Calculated properties

Calculations on Heusler GdAu2Cd with DFT-r2SCAN yield a magnetic moment of 1.84 μ_B/atom.
Calculations on Au1 Be1 Cs1 S2 [Cmme, No. 67] with DFT-r2SCAN yield an E_f of -1.01 eV per atom.